{"formula": "pristine copper (111) substrate", "case": "surface Cu atom (bonded to 9 Cu, and to N of the adsorbate; 0.3 Å above the adsorbate-free surface's top heavy atom; one of 3 alike) beside intact adsorbed HfCp(NMe2)3, coverage = 0.67/nm2", "xc": "RPBE ΔSCF on r2SCAN+rVV10 geometries", "remark": "its lab check passed, but had no case like this", "Cu 2p3/2 core-level binding energy (CLBE, Fermi-level reference, aligned to one measured peak) [eV]": 932.58, "ΔBE(Cu 2p3/2) vs. the substrate peak [eV]": -0.23}